Computed values

With r²SCAN+rVV10, we obtain for the band of the bend of OH bonded to In and Zr (the 3rd highest in wavenumber of 3 such; one mode per cell) at the reacting site after the step O-ZrCl3* + H2O → O-ZrCl2(OH)* + HCl (earlier: ZrCl4 binds at O-H and loses Cl as HCl) on InGaZnO4 (amorphous, surface OH: 6.9 nm⁻²) (cell area 1.2 nm²) (remark: such values missed their lab check in r2SCAN+rVV10; one small patch, and a learned potential made the glass; other bonds also changed, which the equation doesn't show; the product may have lower forms) a harmonic wavenumber of 788 cm-1 and a harmonic wavenumber with D in place of H of 617 cm-1.

Calculations on the (11 -1 1) surface of Ni (Fm-3m) (unreconstructed, vicinal to (100)) with LDA on rescaled PBEsol geometries (remark: not checked against measurements) yield a surface energy of 2.9 J/m².